First-principles data

Task: estimate the r²SCAN+U result for Mn3MoO6 (manganese molybdenum oxide) (space group R3, no. 146).
Answer: energy gain of noncollinear order over the lowest collinear state 0.0 meV per magnetic atom, frozen-geometry noncollinear (NCL) energy gain 0.0 meV per magnetic atom, noncoplanar stabilization energy relative to the most stable coplanar or collinear spin configuration 0.0 meV per magnetic atom, E(trial's own order) − E(lowest order found, collinear or not) 0.0 meV per magnetic atom, resultant moment per magnetic site with spin orientations relaxed 1.25 μ_B and magnetization allowing for noncollinear spins 0.51 T

Q: What does r²SCAN give for Mn3ScCr2O9 (manganese scandium chromium oxide) (space group P63cm, no. 185)?
A: The energy gain of noncollinear order over the lowest collinear state is 4.4 meV per magnetic atom, the frozen-geometry noncollinear (NCL) energy gain is 5.8 meV per magnetic atom, the noncoplanar stabilization energy relative to the most stable coplanar or collinear spin configuration is 0.0 meV per magnetic atom, the E(trial's own order) − E(lowest order found, collinear or not) is 4.4 meV per magnetic atom, the angle between the nearest non-collinear spins is 120 deg and the resultant moment per magnetic site with spin orientations relaxed is 0.00 μ_B.